| Formula | Symmetry | Method | Result |
|---|---|---|---|
| orthorhombic CoFeB | Fmmm | AM05 | electronic density of states near the Fermi level (within about 0.4 eV) 0.838 states/eV per atom; spin polarization near EF -31.63 %; largest atomic spin magnetic moment 1.907 Bohr magnetons |
| orthorhombic AuNa₂Sb | Cmcm | PET-OMat-S (machine-learned potential) | formation energy per atom -0.5 eV atom⁻¹ |
| Zr2NbCN2 | Imm2 | r²SCAN | computed electronic band gap 0.0 eV |
| monoclinic Bi₄CdZnO₁₂ | Pm | HSE03 | computed electronic band gap 0.7 eV |